{"formula": "In3O4F", "sg": "P-3, No. 147", "xc": "optB86b-vdW", "interlayer sliding barrier [meV Å⁻²]": 3.51, "interlayer slip barrier (harder-to-shear interface if there are two) [meV Å⁻²]": 3.51}